compound, symmetry, case, functional, ΔE_sub [eV]
tetragonal magnesium acetylide (MgC₂), #136, "barium-on-magnesium substitution, 1/8 substitution", HSE06, 0.96